Q: What does HISS give for Zr-site Al in m-zirconium(IV) oxide (spin magnetic moments of 2 and 1 μB in charge states +1 and 0, respectively) (remark: the same atoms are lower as another defect; such values missed their lab check)?
A: The reorganisation energy λ for q = +1, starting at the q = 0 equilibrium geometry is 1.29 eV, the HR factor, q = +1, starting at the q = 0 geometry is 31, the effective vibrational energy ħΩ of the charge +1 state along the +1/0 configuration coordinate is 37 meV, the reorganisation energy λ for q = 0, starting at the q = +1 equilibrium geometry is 1.39 eV, the HR factor, q = 0, starting at the q = +1 geometry is 31 and the effective vibrational energy ħΩ of the charge 0 state along the +1/0 configuration coordinate is 40 meV.

Q: What does HSE06 give for a missing Ga atom in gallium mononitride (GaN) (total spin moment of 0 μB in the +1 charge state and 1 μB in the 0 charge state, with a metastable structure in the 0 charge state) (remark: the spin is unsure; may be a broken-symmetry spin state; such values missed their lab check)?
A: The reorganisation energy λ for q = +1, starting at the q = 0 equilibrium geometry is 0.61 eV, the HR factor, q = +1, starting at the q = 0 geometry is 16, the effective vibrational energy ħΩ of the charge +1 state along the +1/0 configuration coordinate is 33 meV, the reorganisation energy λ for q = 0, starting at the q = +1 equilibrium geometry is 0.48 eV, the HR factor, q = 0, starting at the q = +1 geometry is 12 and the effective vibrational energy ħΩ of the charge 0 state along the +1/0 configuration coordinate is 32 meV.

Task: estimate the HSE06 result for interstitial Ni in 4H-SiC (space group P63mc) (net spin 2 μB at charge +2 and 1 μB at charge +1, in a metastable form at charge +1) (remark: such values missed their lab check).
Answer: reorganisation energy λ for q = +2, starting at the q = +1 equilibrium geometry 0.58 eV, HR factor, q = +2, starting at the q = +1 geometry 16, effective vibrational energy ħΩ of the charge +2 state along the +2/+1 configuration coordinate 33 meV, reorganisation energy λ for q = +1, starting at the q = +2 equilibrium geometry 0.49 eV, HR factor, q = +1, starting at the q = +2 geometry 15 and effective vibrational energy ħΩ of the charge +1 state along the +2/+1 configuration coordinate 27 meV

Task: estimate the HSE06 result for a Ga substitutional adjacent to a C interstitial defect in elemental silicon (Si) (total spin moment of 0 μB in the +1 charge state and 1 μB in the 0 charge state, with a metastable structure in the 0 charge state) (remark: it has rearranged away from the named sites; such values missed their lab check).
Answer: reorganisation energy λ for q = +1, starting at the q = 0 equilibrium geometry 0.45 eV

Task: estimate the HSE06 result for Hf-site Nb adjacent to a missing O atom in monoclinic hafnium(IV) oxide (space group P2_1/c) (O site type: 4 × Hf at mean 2.20 Å, spin polarization 1 μB at q = -2 and 2 μB at q = -3, metastable minimum used for q = -3) (remark: one charge would lose its carrier to a band; from an extrapolated curve; such values missed their lab check).
Answer: reorganisation energy λ for q = -3, starting at the q = -2 equilibrium geometry 0.70 eV and HR factor, q = -3, starting at the q = -2 geometry 19

Task: estimate the r²SCAN result for the vacancy adjacent to a H interstitial defect in germanium (Ge) (spin magnetic moments of 1 and 0 μB in charge states -2 and -3, respectively) (remark: less sure for a partly filled level; one charge would lose its carrier to a band; depends on the cell's size; such values missed their lab check).
Answer: reorganisation energy λ for q = -2, starting at the q = -3 equilibrium geometry 0.04 eV, HR factor, q = -2, starting at the q = -3 geometry 2.6, effective vibrational energy ħΩ of the charge -2 state along the -2/-3 configuration coordinate 14 meV, reorganisation energy λ for q = -3, starting at the q = -2 equilibrium geometry 0.04 eV, HR factor, q = -3, starting at the q = -2 geometry 3.0 and effective vibrational energy ħΩ of the charge -3 state along the -2/-3 configuration coordinate 15 meV

Q: What does HISS give for Si-site Re in β-trisilicon tetranitride (spin magnetic moments of 1 and 0 μB in charge states -2 and -3, respectively) (remark: one charge is never the lowest (negative U); such values missed their lab check)?
A: The reorganisation energy λ for q = -2, starting at the q = -3 equilibrium geometry is 1.04 eV, the HR factor, q = -2, starting at the q = -3 geometry is 27, the effective vibrational energy ħΩ of the charge -2 state along the -2/-3 configuration coordinate is 32 meV, the reorganisation energy λ for q = -3, starting at the q = -2 equilibrium geometry is 0.84 eV, the HR factor, q = -3, starting at the q = -2 geometry is 23 and the effective vibrational energy ħΩ of the charge -3 state along the -2/-3 configuration coordinate is 30 meV.

Task: estimate the HISS result for Si-site Sn adjacent to a missing O atom in low quartz (silicon(IV) oxide) (spin magnetic moments of 0 and 1 μB in charge states +2 and +1, respectively) (remark: it has rearranged away from the named sites; one charge is never the lowest (negative U); an unsure charge correction; such values missed their lab check).
Answer: reorganisation energy λ for q = +2, starting at the q = +1 equilibrium geometry 2.17 eV and reorganisation energy λ for q = +1, starting at the q = +2 equilibrium geometry 3.27 eV

Task: estimate the HISS result for a missing O atom in indium gallium zinc oxide (InGaZnO4) (space group P2/m) (ordered-cation cell, O site, neighbours 3 In + 1 Zn, d_avg = 2.12 Å, M = 0 μB (q = +2), M = 1 μB (q = +1), metastable at q = +2) (remark: one charge is never the lowest (negative U); such values missed their lab check).
Answer: reorganisation energy λ for q = +2, starting at the q = +1 equilibrium geometry 1.13 eV, HR factor, q = +2, starting at the q = +1 geometry 46, effective vibrational energy ħΩ of the charge +2 state along the +2/+1 configuration coordinate 21 meV, effective vibrational energy ħΩ of the charge +1 state along the +2/+1 configuration coordinate 20 meV and emission bandwidth at 0 K for hole capture by a center of charge +1 0.45 eV

Q: What does r²SCAN give for Si on N's site in wurtzite AlN (space group P63mc) (net spin 1 μB at charge 0 and 0 μB at charge -1) (remark: such values missed their lab check)?
A: The reorganisation energy λ for q = 0, starting at the q = -1 equilibrium geometry is 0.67 eV, the HR factor, q = 0, starting at the q = -1 geometry is 12, the effective vibrational energy ħΩ of the charge 0 state along the 0/-1 configuration coordinate is 45 meV, the reorganisation energy λ for q = -1, starting at the q = 0 equilibrium geometry is 0.69 eV, the HR factor, q = -1, starting at the q = 0 geometry is 12 and the effective vibrational energy ħΩ of the charge -1 state along the 0/-1 configuration coordinate is 46 meV.

Q: What does HISS give for interstitial Ga in β-Ga2O3 (space group C2/m) (net spin 0 μB at charge +3 and 1 μB at charge +2) (remark: one charge is never the lowest (negative U); from an extrapolated curve; such values missed their lab check)?
A: The reorganisation energy λ for q = +2, starting at the q = +3 equilibrium geometry is 1.58 eV and the HR factor, q = +2, starting at the q = +3 geometry is 37.

Q: What does HISS give for Al-site Rh in corundum (aluminum(III) oxide) (spin magnetic moments of 1 and 2 μB in charge states -1 and -2, respectively) (remark: such values missed their lab check)?
A: The reorganisation energy λ for q = -1, starting at the q = -2 equilibrium geometry is 1.71 eV, the HR factor, q = -1, starting at the q = -2 geometry is 27, the effective vibrational energy ħΩ of the charge -1 state along the -1/-2 configuration coordinate is 56 meV, the reorganisation energy λ for q = -2, starting at the q = -1 equilibrium geometry is 1.77 eV, the HR factor, q = -2, starting at the q = -1 geometry is 30 and the effective vibrational energy ħΩ of the charge -2 state along the -1/-2 configuration coordinate is 51 meV.

Q: What does r²SCAN give for a missing Si atom in hafnium(IV) silicate (HfSiO4) (space group I4_1/amd) (total spin moment of 1 μB in the -3 charge state and 0 μB in the -4 charge state, with a metastable structure in the -4 charge state) (remark: one charge is never the lowest (negative U); such values missed their lab check)?
A: The reorganisation energy λ for q = -3, starting at the q = -4 equilibrium geometry is 0.99 eV, the HR factor, q = -3, starting at the q = -4 geometry is 34, the effective vibrational energy ħΩ of the charge -3 state along the -3/-4 configuration coordinate is 22 meV, the reorganisation energy λ for q = -4, starting at the q = -3 equilibrium geometry is 1.51 eV, the HR factor, q = -4, starting at the q = -3 geometry is 54 and the effective vibrational energy ħΩ of the charge -4 state along the -3/-4 configuration coordinate is 24 meV.